α-quartz SiO2 [P3221], C on Si's site next to interstitial H, net spin 0 μB at charge +1 and 1 μB at charge 0, in a metastable form at charge 0 by HISS (remark: one charge is never the lowest (negative U); this method missed its lab check) → transition level above valence band (+1/0) 5.82 eV, transition level below conduction band (+1/0) 3.16 eV
W-site-doped 2H-WS$_2$ (P63/mmc) with an atomic ratio Os/(W + Os) of 4.17% (7.7×10²⁰ cm⁻³), no SOC, bulk layered, periodic neutral dopants at the undoped r2SCAN+rVV10 lattice constants, mm2 site by HSE06 on r²SCAN+rVV10 geometries (remark: not checked against measurements; the valence band edge is ill-defined) → mean energy of the Os d level in the conduction band (above the valence band edge) 2.00 eV, bottom of the Os d level in the conduction band (above the valence band edge) 1.98 eV, top of the Os d level in the conduction band (above the valence band edge) 2.03 eV, filling of the Os d level in the conduction band 0.0 %, share on Os of the Os d level in the conduction band 30 %
Si$_2$Cl$_6$ adsorbed on chlorinated rutile TiO$_2$(110) with 2.6 terminal and 2.6 bridging Cl per nm², intact molecule, surface coverage 0.87 nm^-2 by rev-vdW-DF2//r²SCAN+rVV10 (remark: not checked against measurements; depends on the slab's thickness) → adsorption energy (negative if bound) -0.58 eV
gas-phase ligand-exchange reaction MoO$_2$Cl$_2$ + SiF$_4$ → MoO$_2$ClF + SiClF$_3$ by ωB97X-D3(BJ) → activation entropy at 298 K and 1 bar (from separated reactants, singlet path) -164.3 J/(mol K), zero-point contribution to the activation enthalpy (from separated reactants, singlet path) 2.0 kJ/mol
polar orthorhombic (Pca21) Hf$_{0.5}$Zr$_{0.5}$O$_2$ with Tm on 12.5% of the cation sites and compensating vacancies on 3.12% of the O sites, unstressed, one Hf$_{14}$Zr$_{14}$Tm$_4$O$_{62}$ SQS, uniform polarization inversion, SA-type oxygen displacement across the cation planes, Pbcm structure on the path by r²SCAN+rVV10 (remark: this method missed its lab check; real films switch at far lower fields) → intrinsic coercive field from the path's steepest slope (forward) 22.7 MV/cm, intrinsic coercive field from the path's steepest slope (backward) 30.6 MV/cm
formation of H$_2$SO$_4$ and GeH(OH)(SiH$_3$)(OSiH$_3$) from S(O)$_2$(OH)(OOH) and GeH(OH)(SiH$_3$)$_2$ in aqueous solution, purely implicit solvation in pure water, undissociated molecules at 1 M by LC-ωPBE-D3(BJ)/SMD//B3LYP-D4 (remark: checked against only a few measurements) → Gibbs energy of reaction at 25 °C -466.6 kJ/mol
MoS$_2$, primary knock-on sulfur atom, 2H polytype, 3-fold Mo-coordinated, 150-atom supercell at 0 K, r2SCAN+rVV10 lattice constants, recoil ~3° off a bond axis, pointing away from that neighbour, 98° from the nearest bond direction, 133° from the c axis, impact parameter 0.2 Å to the S atom 4.8 Å ahead by r²SCAN molecular dynamics → farthest excursion of the struck atom (after a recoil of 6.91 eV) 1.91 Å, farthest excursion of the struck atom (after a recoil of 8.29 eV) 2.51 Å, farthest excursion of the struck atom (after a recoil of 9.09 eV) 4.70 Å, farthest excursion of the struck atom (after a recoil of 9.95 eV) 6.04 Å
a-InGaZnO (In:Ga:Zn = 1:2:1), O atom (bonded to 1 In, 2 Ga and 1 Zn; 3.71 Å from the defect) at an O vacancy with one H 3.9 Å away (charge -1; as H on metal; the missing O was bonded to 1 In, 2 Ga and 1 Zn; the metals nearest to the vacant site are Ga at 1.8 Å, In at 2.0 Å, In at 2.2 Å, Zn at 2.5 Å and In at 3.2 Å) by r2SCAN (remark: such values missed their lab check; a learned potential made the glass; the structure isn't a minimum in HSE06; metals trap two of the electrons, and in HSE06 such forms are almost never as stable as charge +1) → quadrupole coupling C_Q of ¹⁷O 4.23 MHz, field-gradient asymmetry η 0.50
MgSiO$_3$ (amorphous), reaction Si-O + HCl → Si-Cl + H-O of one molecule with one Si-O bond, single site chosen for a low-energy product: bond length 1.62 Å, Si under attack bound to 4 O, departing O bound to 1 Si and 2 Mg with angles of 93° and 145° to that bond by r²SCAN+rVV10 (remark: this method missed its lab check on reaction energies; a learned potential made the glass; other bonds change too; the search is unsure in glasses with a metal; the molecule splits at another bond first) → reaction energy (from the free gas and the empty glass, negative if favourable) 0.15 eV
zinc-blende GaAs [F-43m], Be on Ga's site next to a vacancy of As, charge -1, spin 1/2, about Cs symmetry, nucleus: Be with 3 As at 2.20 to 2.21 Å, part of the defect, 4.31 Å from the atom with the most spin by r²SCAN on HSE06 geometries (remark: this charge is never the stable one) → isotropic ⁹Be hyperfine coupling a -0.12 MHz, axial ⁹Be hyperfine coupling b (A∥ = a + 2b) -0.08 MHz, quadrupole coupling eQVzz/h of ⁹Be 1.65 MHz, net spin on the atom (in its Voronoi cell) 0.002 electrons
OsAl [Pm-3m], Ru on Al's site, rich limits set by the pure elements or spontaneous vacancies, ignoring other compounds by r2SCAN (remark: not checked against measurements) → solution energy (Os-rich, Ru from bulk Ru) 0.89 eV, solution energy (Al-rich, Ru from bulk Ru) 1.77 eV
interstitial H in amorphous In2O3 (in cells of 150 atoms), 150-atom cell, configuration 1, Fermi energy at the conduction band edge, ½H$_2$ reference by r2SCAN (remark: a learned potential made the glass; the activation energy is too high, to judge by measurements on In-Ga-Zn oxides) → lowest formation energy plus long-range migration barrier (charge +1) -0.49 eV
amorphous In-Ga-Zn oxide (In:Ga:Zn = 3:1:1), In atom (bonded to 6 O; 3.98 Å from the defect) at an O vacancy (charge 0; the missing O was bonded to 2 In, 1 Ga and 1 Zn; nearest metals Ga at 1.4 Å, In at 2.0 Å, In at 2.2 Å, Zn at 2.6 Å and Ga at 3.2 Å) by LAK on r²SCAN geometries (remark: such values missed their lab check, which had only other elements; a learned potential made the glass; it may ionize in a larger cell) → quadrupole coupling C_Q of ¹¹⁵In 210 MHz
SiFI₃* → SiFI₂* + I* on the Si-terminated Mo₅Si₃(110) surface by harmonic transition-state theory on optB88-vdW//rev-vdW-DF2 (remark: the same calculation in rev-vdW-DF2 missed its lab check on barriers) → log10 of the forward rate constant in s⁻¹ (200 °C) 10.9, log10 of the forward rate constant in s⁻¹ (300 °C) 11.2, log10 of the forward rate constant in s⁻¹ (400 °C) 11.4, log10 of the backward rate constant in s⁻¹ (300 °C, per site at unit coverages) -6.1, log10 of the reaction probability per collision from the gas (300 °C) 0.0
indium gallium oxide (amorphous, 3 In per 1 Ga), In atom (bonded to 5 O at 2.07 to 2.19 Å), quenched sample no. 7, free of defects by LAK on r²SCAN geometries (remark: such values missed their lab check, which had only other elements; a learned potential made the glass) → quadrupole coupling C_Q of ¹¹⁵In 350 MHz
indium gallium oxide (amorphous, 1 In per 1 Ga), O atom (bonded to 3 Ga; 2.66 Å from the defect) at an O vacancy (charge +2; the missing O was bonded to 1 In and 2 Ga; nearest metals In at 2.4 Å, Ga at 2.9 Å, In at 3.3 Å, Ga at 3.4 Å and Ga at 3.5 Å) by r2SCAN (remark: not checked against measurements; a learned potential made the glass; includes a lasting rearrangement of the glass; without the cell's charged background, about 0.2 eV higher per unit of positive charge; with the core hole its sign may differ) → initial-state O 1s binding-energy shift (relative to its element's mean in the defect-free film) 0.92 eV, initial-state O 1s binding-energy shift (relative to the same atom without the defect) -0.06 eV